Calculated properties

CH3 adsorbed on Al-terminated θ-CuAl2(001) precovered with 6.8 CH3 per nm², slab area 1.46 × 10⁻¹⁴ cm² per cell
functional: optB88-vdW//rev-vdW-DF2
remark: the same calculation in rev-vdW-DF2 missed its lab check on clean surfaces; the surface itself rearranges
adsorption energy (negative if bound): -1.76 eV
change in adsorption energy from the clean surface (positive if weaker): 0.53 eV

CF4 on Si(100)-(2×1) bearing a NH2–H pair on every dimer in the same-side (non-alternating) arrangement along the row, intact molecule, surface coverage 0.85 nm^-2
functional: HSE06-D3//r2SCAN+rVV10
remark: not checked against measurements
adsorption energy (negative if bound): -0.13 eV

HCl adsorbed on hydroxylated wurtzite ZnO(10-10), with 3.0 terminal OH, 3.0 bridging OH and 3.0 H2O per nm², coverage 0.75 per nm², intact
functional: RPA+rSE@PBEsol//r2SCAN+rVV10
remark: not checked against measurements; at best metastable, as a reacted form is lower in r2SCAN+rVV10
adsorption energy (negative if bound): -0.38 eV

AsH3 adsorbed on amorphous SiO2 with 4.1 Si-CH3 per nm², coverage 0.69 per nm², intact
functional: RPBE-D3//r2SCAN+rVV10
remark: not checked against measurements; one small patch, and a learned potential made the glass
adsorption energy (negative if bound): -0.33 eV

HfCl4 adsorbate on the clean (0001) surface of titanium, intact molecule, surface coverage 0.84 nm^-2
functional: rev-vdW-DF2
remark: the same calculation in r2SCAN+rVV10 missed its lab check; the program warned about an electronic state; may include a change of the slab's magnetic state; at best metastable, as a reacted form is lower in r2SCAN+rVV10
adsorption energy (negative if bound): -4.41 eV

HNMe2 adsorbed on hydroxylated monoclinic HfO2(-111), with 2.3 terminal OH, 2.3 bridging OH and 2.3 H2O per nm², intact molecule, surface coverage 0.76 nm^-2
functional: RPBE-D3//r2SCAN+rVV10
remark: not checked against measurements
adsorption energy (negative if bound): -1.09 eV

CH3C(CH2)CH3* on Mo(111)
functional: optB88-vdW//rev-vdW-DF2
remark: the same calculation in rev-vdW-DF2 missed its lab check
adsorption energy (negative if bound): -1.32 eV
formation energy (against CH4(g) and H2(g)): 1.95 eV

H2O2 on fluorinated m-ZrO2(-111), surface F density 18.0 × 10¹⁴ cm⁻², intact molecule, surface coverage 0.75 nm^-2
functional: ωB97M-V//r2SCAN+rVV10
remark: not checked against measurements; the surface is metastable, as it has a lower form; a bond of the surface opens
adsorption energy (negative if bound): -1.04 eV

AlMeCl2 adsorbed on bare Ir(111), intact molecule, surface coverage 0.98 nm^-2
functional: rev-vdW-DF2
remark: the same calculation in r2SCAN+rVV10 missed its lab check; counts from the monomer, though the vapour can be largely dimers
adsorption energy (negative if bound): -1.94 eV

H2O* on Rh(111)
functional: rev-vdW-DF2
remark: this method missed its lab check
adsorption energy (negative if bound): -0.50 eV

atomic N adsorbed on amorphous Si3N4 with 4.3 NH2 and 4.3 NH per nm², coverage of 0.86 nm⁻²
functional: HSE06-D3//r2SCAN+rVV10
remark: not checked against measurements; one small patch, and a learned potential made the glass; the surface is metastable, as it has a lower form; a bond of the surface opens
adsorption energy (negative if bound): -3.12 eV
adsorption energy (against half a free N2 molecule): 1.79 eV

H2 adsorbed on Si-terminated PtSi(011) (axes b < a < c)
functional: rev-vdW-DF2
remark: this method missed its lab check
adsorption energy (negative if bound): -0.05 eV

HfI4 adsorbate on a bare α-MoO3(010) slab, intact molecule, surface coverage 0.77 nm^-2
functional: RPBE-D3//r2SCAN+rVV10
remark: not checked against measurements; the gap nearly closes, so it's sensitive to the cell and method; at best metastable, as a reacted form is lower in r2SCAN+rVV10
adsorption energy (negative if bound): -0.42 eV

H2S on an isolated h-BN monolayer (no support), intact molecule, surface coverage 0.74 nm^-2
functional: r2SCAN+rVV10
remark: not checked against measurements
adsorption energy (negative if bound): -0.17 eV

CO adsorbed on fluorinated bixbyite Y2O3(111), with 3.1 bridging F per nm², coverage 0.52 per nm², intact
functional: HSE06-D3//r2SCAN+rVV10
remark: not checked against measurements
adsorption energy (negative if bound): -0.46 eV

Si0.5Ge0.5(100) with OH on each dimer's Si and H on its Ge, on alternate sides of the row, with adsorbed CF4, intact molecule, surface coverage 0.82 nm^-2
functional: HSE06-D3//r2SCAN+rVV10
remark: not checked against measurements; one random arrangement of the alloy
adsorption energy (negative if bound): -0.16 eV

adsorbed HfCl4 on unpassivated Ge(100) with a p(2×2) buckled-dimer reconstruction, intact molecule, surface coverage 0.78 nm^-2
functional: rev-vdW-DF2//r2SCAN+rVV10
remark: the same calculation in r2SCAN+rVV10 missed its lab check
adsorption energy (negative if bound): -0.91 eV

octafluorocyclobutane adsorbed on a free monolayer of MoS2, intact molecule, surface coverage 0.72 nm^-2
functional: ωB97M-V//r2SCAN+rVV10
remark: not checked against measurements
adsorption energy (negative if bound): -0.38 eV

atomic F adsorbed on Si-terminated C54-TiSi2(111)
functional: r2SCAN+rVV10//rev-vdW-DF2
remark: the same calculation in rev-vdW-DF2 missed its lab check
adsorption energy (negative if bound): -4.85 eV
formation energy (against HF(g) and H2(g)): -1.17 eV

RuO4 adsorbed on Ru(0001) already carrying 11.8 Si adatoms per square nanometre, slab area 1.02 × 10⁻¹⁴ cm² per cell
functional: RPBE//rev-vdW-DF2
remark: the same calculation in rev-vdW-DF2 missed its lab check on clean surfaces; it may split as it lands; the layer has a lower arrangement that the search missed
adsorption energy (negative if bound): -6.96 eV

Zr(NMe2)4 adsorbed on amorphous Al2O3 with 7.2 F per nm², intact molecule, surface coverage 0.45 nm^-2
functional: RPBE-D3//r2SCAN+rVV10
remark: not checked against measurements; one small patch, and a learned potential made the glass; the surface is metastable, as it has a lower form; a bond of the surface opens
adsorption energy (negative if bound): -2.75 eV

SiH3OH* on W(110)
functional: rev-vdW-DF2
remark: this method missed its lab check; some starts fell apart, so it may be short-lived
adsorption energy (negative if bound): -2.83 eV
formation energy (against H2O(g), SiH4(g) and H2(g)): -3.47 eV

adsorbed NH3 on a bare monoclinic WO3 (001) surface, intact molecule, surface coverage 0.92 nm^-2
functional: ωB97M-V//r2SCAN+rVV10
adsorption energy (negative if bound): -1.53 eV

SiI3N(C(CH3)(NCH3))(CH3) adsorbed on Ni-terminated δ-Ni2Si(100) (axes b < a < c)
functional: r2SCAN+rVV10//rev-vdW-DF2
remark: the same calculation in rev-vdW-DF2 missed its lab check; a lower, chelated state may have been missed; some starts fell apart, so it may be short-lived
adsorption energy (negative if bound): -2.22 eV
formation energy (against CH4(g), NH3(g), SiH4(g), HI(g) and H2(g)): 0.12 eV

SiH3N(CH3)2* on Si-terminated t-MoSi2(112)
functional: optB88-vdW//rev-vdW-DF2
remark: the same calculation in rev-vdW-DF2 missed its lab check
adsorption energy (negative if bound): -1.30 eV
formation energy (against CH4(g), NH3(g), SiH4(g) and H2(g)): 0.27 eV

HCl adsorbed on bare Ni(100), coverage 1.04 per nm², intact
functional: r2SCAN+rVV10
remark: this method missed its lab check; at best metastable, as a reacted form is lower in r2SCAN+rVV10
adsorption energy (negative if bound): -0.47 eV

AlH3(N(CH3)3) adsorbed on Al/Ni-terminated NiAl(110) precovered with 22.4 Ni per nm², slab area 0.94 × 10⁻¹⁴ cm² per cell
functional: r2SCAN+rVV10//rev-vdW-DF2
remark: the same calculation in rev-vdW-DF2 missed its lab check on clean surfaces; a bond is so stretched that an adsorbate may be little more than its pieces; may include the slab's own magnetism; an adsorbed state may be short-lived; it may split as it lands
adsorption energy (negative if bound): -3.43 eV
change in adsorption energy from the clean surface (positive if weaker): -1.09 eV

HfCl4 adsorbed on 4H-SiC(0001), with one H on each top Si atom, coverage 1.02 per nm², intact
functional: RPA@PBEsol//r2SCAN+rVV10
remark: not checked against measurements
adsorption energy (negative if bound): -0.25 eV

H2O2* on rutile TiO2(110) fluorinated with 5.2 on-top and 5.2 bridging F per nm², intact molecule, surface coverage 0.87 nm^-2
functional: ωB97M-V//r2SCAN+rVV10
remark: not checked against measurements; depends on the slab's thickness; the surface is metastable, as it has a lower form
adsorption energy (negative if bound): -0.34 eV

MoOCl4 on unpassivated Cu2O(111), intact molecule, surface coverage 0.81 nm^-2
functional: r2SCAN+rVV10
remark: not checked against measurements; partly dissociated, with a bond stretched by over 18%; the gap nearly closes, so it's sensitive to the cell and method; distant slab atoms move, so it may depend on the cell's size; the surface is metastable, as it has a lower form; at best metastable, as a reacted form is lower in r2SCAN+rVV10
adsorption energy (negative if bound): -3.73 eV

CH3NC(CH3)NCH2 adsorbate on a Sc/Si-terminated ScSi(010) slab (bulk axes c < a < b)
functional: RPBE//rev-vdW-DF2
remark: the same calculation in rev-vdW-DF2 missed its lab check; the program warned about an electronic state
adsorption energy (negative if bound): -2.19 eV
formation energy (against CH4(g), NH3(g) and H2(g)): 4.60 eV

CO on TiN(111) with surface NH groups at full coverage in the next nitrogen lattice positions, intact molecule, surface coverage 1.08 nm^-2
functional: RPBE
remark: not checked against measurements; an idealized termination; a bond of the surface opens
adsorption energy (negative if bound): -0.24 eV